DFT results

At the r²SCAN+rVV10 level, ZrAsTe (Immm) (temperature: 600) shows a four-phonon contribution to the total scattering rate of heat-carrying phonons at 600 K (BTE, r2SCAN) of 7.2 % and a r2SCAN BTE mean free path Λ_50 at 50% thermal conductivity accumulation at 600 K of 23.3 nm.